Computed values

La3Co4 (Immm) | r2SCAN + SOC | magnetic anisotropy constant 0.032 MJ/m³ | magnetic anisotropy energy 0.0076 meV per magnetic atom
ilmenite-type LiNbO3 (R-3), Li on Nb's site, in the growth that favours it most | r2SCAN with HSE06 band edges (remark: further charges may be stable) | formation energy with Fermi level in mid gap 4.08 eV
rhombohedral Bi2Te3(0001) on an orthorhombic Bi2O2S(110) substrate | r2SCAN+rVV10 with HSE06 band edges | valence offset (film less substrate) -0.08 eV | conduction offset (film less substrate) -1.22 eV
Ni2Mo3O8 (P63mc) | r2SCAN+D3 (remark: D3 may have made this false) | magnetic moment 0.3 μB/atom
tetragonal HfO2(001) deposited on orthorhombic SrBi2Ta2O9(100) | r2SCAN+rVV10 | work of separation 1.72 J/m²
PbTe2 (Pnnm) | r2SCAN+rVV10 shifted to the HSE06 gap | onset of direct absorption at 10 per μm 1.13 eV
NiIrS4 (P21/c) | r²SCAN | quadrupole coupling size (Ir) 123 MHz | highest NQR line (Ir) 70.6 MHz
V(CN2)F (Cmcm) | r2SCAN + SOC | magnetic anisotropy constant 0.14 MJ/m³ | magnetic anisotropy energy 0.045 meV per magnetic atom
alumotantite (AlTaO4), Al_Ta, defect formation energy minimized over growth conditions | r2SCAN with HSE06 band edges (remark: further charges may be stable) | formation energy with Fermi level in mid gap 1.36 eV
rock-salt MgO, Hf_Mg, defect formation energy minimized over growth conditions | r2SCAN with HSE06 band edges | formation energy with Fermi level in mid gap -0.84 eV
delafossite CuFeO2 (R-3m) | r2SCAN0 | lattice constant a 3.018 Å | lattice constant c 17.101 Å [observed: a = 3.03, c = 17.14 Å (delafossite, powder, 298 K, XRD)]
Sr5Ta4O15 (P-3c1), electrons | r2SCAN + SOC | Seebeck coefficient at 300 K (doping 1e+18 per cm³) -541 μV/K | Seebeck coefficient at 300 K (doping 1e+19 per cm³) -343 μV/K | Seebeck coefficient at 300 K (doping 1e+20 per cm³) -154 μV/K | Seebeck coefficient at 300 K (doping 1e+21 per cm³) -79 μV/K
Ca5Sn2Bi (I4/mcm) | r²SCAN | electrons per atom (filled shells, Bi 6p) 4.9 | band centre from the valence band top (filled shells, Bi 6p) -2.30 eV
hexagonal Pd2Si(10-10) deposited on cubic GaAs(110) | r2SCAN+rVV10 (remark: this method failed a lab check: work of separation) | work of separation 1.52 J/m²
Sc2Rh4Pt2B (I4/mmm) | r²SCAN | field gradient's asymmetry (Rh) 0.62
Zr2InC MAX phase, mobile electrons | HSE06 + SOC | Seebeck coefficient at 900 K (doping 1e+21 per cm³) 6 μV/K